We ran DFT-r2SCAN on CrB2O6 (No. 72) and found that its quadrupole coupling size (B) is 1.39 MHz and its highest NQR line (B) is 0.724 MHz.